Within PBEsol ΔSCF on HSE06 geometries, a Si atom (bonded to 3 O at 1.62 to 1.65 Å and 1 Si at 2.46 Å; 1.3 Å from the defect's centre; 3.6 Å into the amorphous SiO2 from the interface) at an O vacancy (charge 0; 4.6 Å into the amorphous SiO2 from the interface) in a stack of orthorhombic Hf$_{0.5}$Zr$_{0.5}$O$_2$(100) slab supported on non-crystalline SiO$_2$ (remark: atoms' shifts narrowly missed their lab check; one small model of the interface; the alloy is an ordered stand-in; the frozen core made Si's shifts 12% too large in test molecules) is found to have a core-level Si 2p binding-energy shift (relative to the same atom without the defect) of -0.43 eV, an initial-state part of the Si 2p shift (relative to the same atom without the defect) of 0.05 eV and a final-state (screening) part of the Si 2p shift (relative to the same atom without the defect) of -0.48 eV.
a vacuum-separated ZrO$_2$ (100) slab containing 8 cation planes and constructed from the tetragonal structure (space group P42/nmc) (indexed on a 3.6 × 3.6 × 5.2 Å cell, with 1 × (O replaced by NH) on each face per 37 Å² cell) was studied in r²SCAN+rVV10 (remark: not checked against measurements; it may have no barrier to the lower form; only metastable), where its effective coordination number in cation layer 1 (counted from the surface, mean of both faces) equals 5.5, its effective coordination number in cation layer 2 (counted from the surface, mean of both faces) equals 6.4, its effective coordination number in cation layer 3 (counted from the surface, mean of both faces) equals 7.1 and its effective coordination number in cation layer 4 (counted from the surface, mean of both faces) equals 6.9.